First-principles data

crystal & case & theory & remark & result \\
\hline
InGaZnO$_{4}$ with an amorphous structure & O atom (bonded to 1 In and 3 Zn; 2.68 Å from the defect) at an O vacancy (charge +2; the missing O was bonded to 1 In and 3 Zn; nearest metals Zn at 2.0 Å, In at 2.2 Å, Zn at 2.4 Å, Zn at 2.7 Å and Zn at 3.3 Å) & r2SCAN & such values missed their lab check; a learned potential made the glass; includes a lasting rearrangement of the glass & ¹⁷O quadrupolar coupling constant C_Q 2.95 MHz; EFG tensor asymmetry 0.26 \\
In$_{2}$O$_{3}$ with an amorphous structure & O atom (bonded to 4 In; 2.83 Å from the defect) (the higher in coupling of 2 such) at an O vacancy holding one H (charge +1; as H on metal; the missing O was bonded to 4 In; nearest metals In at 1.9 Å, In at 2.2 Å, In at 2.3 Å, In at 2.5 Å and In at 3.7 Å) & LAK on r2SCAN geometries & such values missed their lab check; a learned potential made the glass; the sign means little, as η is near 1 & ¹⁷O quadrupolar coupling constant C_Q 2.66 MHz \\
amorphous multicomponent oxide with In, Ga and Zn cations in a mole ratio of 5:1:6 & O atom (bonded to 2 In and 2 Zn at 1.97 to 2.18 Å), pristine, quenched model 2 & r2SCAN & such values missed their lab check; a learned potential made the glass & ¹⁷O quadrupolar coupling constant C_Q -1.47 MHz; EFG tensor asymmetry 0.58 \\
amorphous multicomponent oxide with In, Ga and Zn cations in a mole ratio of 1:1:4 & O atom (bonded to 1 In and 3 Zn; 3.90 Å from the defect) at interstitial H (charge -1; as H on metal; nearest metals In at 1.8 Å, In at 2.0 Å, Zn at 3.0 Å, Zn at 3.0 Å and Zn at 3.2 Å) & HSE06 on r2SCAN geometries & such values missed their lab check; a learned potential made the glass; usually not the lowest form at this charge; includes a lasting rearrangement of the glass & ¹⁷O quadrupolar coupling constant C_Q 2.62 MHz \\
amorphous multicomponent oxide with In, Ga and Zn cations in a mole ratio of 4:1:1 & O atom (bonded to 2 In and 1 Ga; 2.86 Å from the defect) at an O vacancy (charge +2; the missing O was bonded to 3 In and 1 Ga; nearest metals In at 2.2 Å, In at 2.3 Å, In at 2.4 Å, Ga at 2.4 Å and In at 3.1 Å) & r2SCAN & such values missed their lab check; a learned potential made the glass & ¹⁷O quadrupolar coupling constant C_Q 4.46 MHz; EFG tensor asymmetry 0.25 \\
amorphous Ga-Zn oxide (Ga:Zn = 1:2) & O atom (bonded to 1 Ga and 2 Zn; 3.09 Å from the defect) at interstitial H (charge -1; as H on metal; nearest metals Zn at 1.6 Å, Zn at 1.6 Å, Zn at 2.6 Å, Zn at 2.8 Å and Zn at 3.5 Å) & r2SCAN & such values missed their lab check; a learned potential made the glass; usually not the lowest form at this charge; includes a lasting rearrangement of the glass & ¹⁷O quadrupolar coupling constant C_Q 4.69 MHz; EFG tensor asymmetry 0.48 \\
amorphous multicomponent oxide with In, Ga and Zn cations in a mole ratio of 1:3:2 & O atom (bonded to 2 Ga and 1 Zn at 1.84 to 2.01 Å), pristine, quenched model 5 & HSE06 on r2SCAN geometries & such values missed their lab check; a learned potential made the glass & ¹⁷O quadrupolar coupling constant C_Q 3.93 MHz \\
amorphous multicomponent oxide with In, Ga and Zn cations in a mole ratio of 1:2:1 & O atom (bonded to 2 In, 1 Ga and 1 Zn; to 1 In, 1 Ga and 1 Zn without the defect; 2.32 Å from the defect) at an O vacancy holding two H (charge 0; as two H on metals; the missing O was bonded to 1 In, 2 Ga and 1 Zn; nearest metals Zn at 1.9 Å, Ga at 2.0 Å, In at 2.2 Å, Ga at 3.0 Å and Ga at 3.2 Å) & HSE06 on r2SCAN geometries & such values missed their lab check; a learned potential made the glass; includes a lasting rearrangement of the glass & ¹⁷O quadrupolar coupling constant C_Q -2.44 MHz \\
amorphous indium-gallium oxide (1:1 In:Ga) & O atom (of a hydroxyl; neighbours Ga at 1.92 Å (which has 5 O), In at 2.21 Å (6 O), In at 2.52 Å (6 O); H at 0.969 Å; 0.97 Å from the defect) at interstitial H (charge +1; as a hydroxyl; nearest metals Ga at 2.4 Å, In at 2.6 Å, Ga at 2.9 Å, In at 3.0 Å and In at 3.2 Å) & HSE06 on r2SCAN geometries & such values missed their lab check; a learned potential made the glass & ¹⁷O quadrupolar coupling constant C_Q -6.64 MHz; EFG tensor asymmetry 0.43 \\
amorphous In-Zn oxide (In:Zn = 1:1) & O atom (bonded to 3 In and 1 Zn; 3.40 Å from the defect) at interstitial H (charge -1; as a hydroxyl; nearest metals In at 2.6 Å, In at 2.6 Å, Zn at 2.7 Å, In at 2.7 Å and In at 2.9 Å) & r2SCAN & such values missed their lab check; a learned potential made the glass; it may ionize in a larger cell; metals trap two of the electrons, and in HSE06 such forms are almost never as stable as charge +1 & ¹⁷O quadrupolar coupling constant C_Q -1.69 MHz; EFG tensor asymmetry 0.88 \\
amorphous indium-gallium oxide (3:1 In:Ga) & O atom (bonded to 3 In and 1 Ga at 1.90 to 2.49 Å), pristine, quenched model 2 & LAK on r2SCAN geometries & such values missed their lab check; a learned potential made the glass; the sign means little, as η is near 1 & ¹⁷O quadrupolar coupling constant C_Q -2.28 MHz \\
amorphous multicomponent oxide with In, Ga and Zn cations in a mole ratio of 2:1:1 & O atom (bonded to 2 In and 2 Zn; 2.64 Å from the defect) at an O vacancy holding one H (charge +1; as H on metal; the missing O was bonded to 2 In, 1 Ga and 1 Zn; nearest metals In at 2.1 Å, Zn at 2.2 Å, In at 2.2 Å, Ga at 2.5 Å and Zn at 3.0 Å) & LAK on r2SCAN geometries & such values missed their lab check; a learned potential made the glass & ¹⁷O quadrupolar coupling constant C_Q -1.26 MHz \\